Calculated properties

DFT (r2SCAN) predicts that ordered PdGe₀.₅Si₀.₅ (space group No. 31) has a calculated VBM–CBM gap of 0.0 eV.

r2SCAN+rVV10 gives C15H11BrO3S (space group P-1) a conduction-band effective mass along the [11̄1̄] axis of 1.9 mₑ.

DFT (r2SCAN) predicts that Ti₅S₂ (space group No. 15) has an interband imaginary permittivity ε″ at 0.5 eV of 68, an interband imaginary permittivity ε″ at 0.75 eV of 53, an interband imaginary permittivity ε″ at 1 eV of 41, an interband imaginary permittivity ε″ at 1.25 eV of 33, an interband imaginary permittivity ε″ at 1.5 eV of 30 and an interband imaginary permittivity ε″ at 2 eV of 24.

r2SCAN+rVV10 gives Te3Cl2 (space group P21/c) a single-crystal elastic constant C44 of 13.4 GPa, a single-crystal elastic constant C55 of 9.3 GPa, a single-crystal elastic constant C66 of 8.9 GPa, a single-crystal elastic constant C15 of 1.5 GPa, a single-crystal elastic constant C25 of -2.0 GPa and a single-crystal elastic constant C35 of 3.4 GPa.

DFT (r2SCAN) predicts that Cu₂ScSi₂ (space group No. 139) has a ρ × λ (worst axis) of 18.7 ×10⁻¹⁶ Ω m².

DFT (r2SCAN) gives YSc2Si4 (space group Immm) a shortest Si–Si bond length of 2.33 Å, a closest Sc–Si contact distance of 2.74 Å and a closest Y–Si contact distance of 3.00 Å.

DFT (r2SCAN) predicts that IrLaSiP (space group No. 129) has an intensity reflection coefficient at 450 nm of 44 %, an intensity reflection coefficient at 550 nm of 40 %, an intensity reflection coefficient at 633 nm of 37 % and an intensity reflection coefficient at 650 nm of 37 %.

DFT (r2SCAN) predicts that Ti8MoSi2 (space group C2/m) has a plasma frequency ωp of 2.31 eV, a root mean square (RMS) electron velocity on the Fermi surface of 2.04 ×10⁵ m/s, a resistivity–mean free path product (ρλ) of 20.1 ×10⁻¹⁶ Ω m², a lowest plasma frequency ωp of 1.91 eV, a maximum Drude plasma frequency of 2.88 eV and a ρ0λ along the best axis of 13.7 ×10⁻¹⁶ Ω m².

r2SCAN+U+rVV10 gives PbFeTe₂O₆ (space group No. 15) a m*h (∥ [101̄]) of 5.7 mₑ, a hole mass along an axis tilted 24° from [101] of 28 mₑ and a mh* (∥ b) of 45 mₑ.

DFT (r2SCAN) gives MnMoSb (space group No. 216) a density of states at the Fermi level of 0.18 per eV per atom.

r2SCAN+rVV10 gives ThRhSb (space group F-43m) an average QTAIM atomic volume of Th of 23.1 Å³, an average QTAIM atomic volume of Rh of 22.1 Å³ and an average QTAIM atomic volume of Sb of 29.3 Å³.

DFT (r2SCAN) gives La2RhPdP2 (space group P-6m2) a plasma frequency ωp of 3.36 eV, a root mean square (RMS) electron velocity on the Fermi surface of 5.87 ×10⁵ m/s, a resistivity–mean free path product (ρλ) of 26.0 ×10⁻¹⁶ Ω m², a lowest plasma frequency ωp of 0.82 eV, a maximum Drude plasma frequency of 4.07 eV and a ρ0λ along the best axis of 17.7 ×10⁻¹⁶ Ω m².